tetragonal CaCu₂Zn₉ (I4₁/amd), temperature: 300
functional: Boltzmann equation in r2SCAN
average frequency-normalised phonon linewidth at 300 K (Boltzmann transport, r2SCAN): 2.90 %
Wigner coherence term as a fraction of the total lattice thermal conductivity at 300 K (r2SCAN, Boltzmann transport): 23.00 %